Calculated properties

crystal & symmetry & system & method & lattice parameter a [angstrom] & b-axis lattice constant [angstrom] & cell length c [angstrom] & D$_{calc}$ [g/cm3] & average nearest-neighbor distance [angstrom] & minimum first-shell distance around Ga [angstrom] \\
\hline
ordered Sc$_{0.75}$Ga$_{0.25}$N & No. 65 & biaxial ε$_∥$ = -1.5%, (010) plane & r2SCAN meta-GGA & 6.140 & 9.123 & 3.095 & 4.992 & 2.166 & 2.127 \\